Computed values

mBEEF gives CrNbC2 in P4/mmm, tetragonal a volume of 10.3 Å3/atom.
GGA-PBEsol gives CrTiC in P4/nmm, tetragonal a volume of 10.6 Å3/atom.
r²SCAN gives InBNP in R3m, rhombohedral a volume of 13.9 Å3/atom.
PET-OMat-S+D3(BJ) (machine-learned potential) predicts that BiRuNb in F-43m, cubic has a volume of 20.4 Å3/atom.
HSE predicts that In2B3N5 in I-4m2, tetragonal has a volume of 9.0 Å3/atom.
HSE predicts that PdNb in P4/mmm, tetragonal has a volume of 15.9 Å3/atom.
rev-vdW-DF2 predicts that Ir3Ru in Cmmm, orthorhombic has a volume of 14.1 Å3/atom.
PBEsol+U gives SrRh2P2 in P3221 a volume of 18.1 Å3/atom.
r²SCAN gives AlSc2YN4 in R-3m, rhombohedral (P = 6 GPa) a volume of 11.1 Å3/atom.
PET-OMat-S (machine-learned potential) gives Fe4NbSc in F-43m, cubic a volume of 13.7 Å3/atom.
GGA-PBEsol gives Au2Ta3 in I4/mmm, tetragonal a volume of 17.2 Å3/atom.
HSE predicts that AuCuAg2Sb2 in P-4m2, tetragonal has a volume of 20.2 Å3/atom.